Calculated properties

According to vdW-DF, half-Heusler MgCuSn has a mean density of states in a window of roughly ±0.2 eV centred on E_F of 0.341 states/eV per atom, a Fermi-surface average of v_F of 9.965 10⁵ m/s, a Drude ħω_p (rms average over x, y and z) of 6.986 eV and an orientation-averaged ρλ product of 10.84 10⁻¹⁶ Ω m². At the BLYP level, TlKHgTe (F-43m) shows a calculated direct band gap of 1.317 eV. According to PET-OMat-S (machine-learned potential), BaAu2ZnGa (I-4m2) has a cell volume per atom of 23.8 Å^3/atom. According to DFT-HSE06, InHCl (I4/mmm) (at 2 GPa) (remark: doubtful: two programs disagree under PBEsol; without LO-TO splitting) has a top zone-centre optical mode of 4329 cm⁻¹. At the DFT-PBEsol level, Ca3W2O9 (R-3m) (remark: doubtful) shows a directionally averaged hole effective mass (harmonic mean) of 1.353 m_e. At the DFT-HSE06 level, BaTiN2 (P4/nmm) (on the lattice of BaHfN2) shows a calculated bandgap of 1.82 eV. According to DFT-HSE06, Co2ZrGe2 (I4/mmm) has a mean density of states in a window of roughly ±0.4 eV centred on E_F of 0.340 states/eV per atom. According to DFT-r2SCAN, YCuS2 (P2/m) has a ΔE_f of -1.63 eV/atom.